First-principles data

## diamond cubic silicon [Fd-3m], nearest-neighbor Pt_{Si}–Oᵢ pair, charge +1, spin 1/2, about Cs symmetry, nucleus: Si with 4 Si at 2.35 to 2.37 Å, 5.89 Å from the atom with the most spin, mean of 2 alike
HSE06 results
remark: probably depends on the cell's size; the isotropic part lacks core polarization
isotropic ²⁹Si hyperfine coupling a: -4.87 MHz
axial ²⁹Si hyperfine coupling b (A∥ = a + 2b): -1.89 MHz